Computed values

(001) Al2 Ba1 Pt1 surface in Cmcm, 3.7-Å-thick slab by r²SCAN -> mean distance to the closest neighbouring atom 2.718 Å, geometric slab thickness excluding atomic radii 2.479 Å, shortest interatomic contact 2.479 Å
ThC, (001) film, about 8 Å thick, with Nb for the outermost Th by PBEsol -> mean distance to the closest neighbouring atom 2.248 Å, thickness excluding van der Waals radii 4.740 Å, minimum distance d_min from a substitution site to any atom in the rest of the slab 2.126 Å